Calculated properties

Crystal & System & Method & Wiberg index of the scissile Ti–O bond to the leaving group & Charge of the central Ti in Knizia's intrinsic atomic orbital scheme [e] & IAO partial charge of the leaving oxygen atom [e] & Ti-O WBO (bond being formed) \\
\hline
second TS in the aqueous Ti-O bond-breaking reaction between H$_3$PO$_4$ and the Ti(OH)F$_2$-OTi(OH)$_3$ cluster model of TiO$_2$ & 3 further explicit waters, etchant at 1 mol/L, a path on which the metal first binds the new group; at this point: Ti-O forms & ωB97M-V/SMD//B3LYP-D4 & 1.04 & 1.58 & -0.67 & 0.07 \\